DFT results

Task: estimate the DFT (PBEsol) result for ordered ScNiGe0.5Si0.5 in P-6m2.
Answer: lowest zone-centre optic mode frequency (negative when imaginary) -82.77 cm-1